According to LAK on r2SCAN geometries, a Ga atom (bonded to 4 O; 3.71 Å from the defect) at an O vacancy holding two H (charge +2; as one H on metal and a hydroxyl; the missing O was bonded to 2 Ga and 1 Zn; nearest metals Ga at 1.8 Å, Ga at 1.9 Å, Zn at 2.5 Å, Zn at 3.9 Å and Ga at 3.9 Å) in glassy InGaZnO4 (remark: such values missed their lab check; a learned potential made the glass; the sign means little, as η is near 1) has a C_Q (e²qQ/h) of ⁷¹Ga of 12.7 MHz.